First-principles data

DFT (r2SCAN) gives Sr2ScPd3Sb4 (space group P-4m2) a N(E_F) including spin-orbit coupling of 0.47 per eV per atom.
DFT (r2SCAN) gives LuOs2Si2 (space group I4/mmm) a N(E_F) including spin-orbit coupling of 0.54 per eV per atom and a cohesive energy with SOC of 6.54 eV atom⁻¹.
DFT (r2SCAN) predicts that Rb3CaNp2O9 (space group P-3m1) has a N(E_F) including spin-orbit coupling of 0.74 per eV per atom.
DFT (r2SCAN) gives SrPt5Si2 (space group Immm) a N(E_F) including spin-orbit coupling of 0.31 per eV per atom.
DFT (r2SCAN) predicts that Ti3Co2Pt (space group P4/mmm) has a N(E_F) including spin-orbit coupling of 0.88 per eV per atom and a cohesive energy with SOC of 5.28 eV atom⁻¹.
DFT (r2SCAN) predicts that Ca2Pt5Si2 (space group P4/mmm) has a N(E_F) including spin-orbit coupling of 0.33 per eV per atom and a cohesive energy with SOC of 5.29 eV atom⁻¹.
DFT (r2SCAN) gives Sr2ZnSbS5 (space group Cmc21) a N(E_F) including spin-orbit coupling of 0.36 per eV per atom.
DFT (r2SCAN) predicts that Mg3PdAu12 (space group P4/mmm) has a N(E_F) including spin-orbit coupling of 0.29 per eV per atom.
DFT (r2SCAN) gives In7Sn4Bi (space group C2/m) a N(E_F) including spin-orbit coupling of 0.46 per eV per atom.
DFT (r2SCAN) gives V5W4Rh (space group P4/mmm) a N(E_F) including spin-orbit coupling of 0.65 per eV per atom and a cohesive energy with SOC of 6.02 eV atom⁻¹.
DFT (r2SCAN) gives NbPtAl (space group P63/mmc) a N(E_F) including spin-orbit coupling of 0.65 per eV per atom and a cohesive energy with SOC of 5.78 eV atom⁻¹.
DFT (r2SCAN) gives Yb2RuB6 (space group Pbam) a N(E_F) including spin-orbit coupling of 0.83 per eV per atom.